Computed values

1. bare GaAs(001)-c(4×4)α, reaction CCl4(g) → CCl3* + Cl* (dissociative adsorption; CCl3 goes to the As atom and Cl to the Ga atom) at the two atoms of one dimer (bare Ga and bare As), central dimer of the block, 1.28 nm² surface cell: r²SCAN+rVV10 length of the new C-As bond in the product 2.03 Å, length of the new Cl-Ga bond in the product 2.16 Å